rock salt Al0.67Sc0.33N with As on 2.08% of the anion sites, fully relaxed, single Al32Sc16N47As SQS by r2SCAN+rVV10 -> average effective coordination number of Al 5.6, mean bond length of aluminum atoms 2.060 Å, average effective coordination number of Sc 5.8, mean bond length of scandium atoms 2.177 Å, average effective coordination number of N 5.6, mean bond length of nitrogen atoms 2.092 Å
cubic zinc-blende AlN with 12.5% of the cations substituted by Sr and 12.5% by Ge, fully relaxed, single Al36Sr6Ge6N48 SQS by r2SCAN+rVV10 -> average effective coordination number of Al 3.9, mean bond length of aluminum atoms 1.906 Å, average effective coordination number of Ge 3.9, mean bond length of germanium atoms 1.886 Å, average effective coordination number of Sr 4.0, mean bond length of strontium atoms 2.362 Å